| compound | case | theory | remark | thermodynamically stable charge state with the Fermi level at the Si valence band maximum [e] | charge state of lowest formation energy at the Si conduction band minimum [e] |
|---|---|---|---|---|---|
| ordinary Si–Si bond with additional F in the vicinity of the interface of SiO2 with (001) silicon (model 3) | distance from interface 1 into the Si: 1.6 Å | TASK | one site in one model; shallow levels aren't counted; the passivant doesn't stay bonded at the defect; the defect moves or rebonds away from this site | 0.00 | -1 |